We ran M05-2X on a neutral vacant Cu site in CuRbC₂ in P4₂/mmc (32-atom supercell) and found that its calculated gap between the highest occupied and lowest unoccupied levels is 3.161 eV, its net magnetic moment of the simulation cell (spin only) is 1 Bohr magnetons and its maximum site-projected spin moment is 0.332 Bohr magnetons.
When a Sc atom occupying a Li lattice site in ferroelectric lithium tantalate (on 1 of 8 sublattice sites) is calculated with DFT-LDA (remark: doubtful: it includes the strain energy of another functional's geometry), the ΔE_sub is -0.5 eV.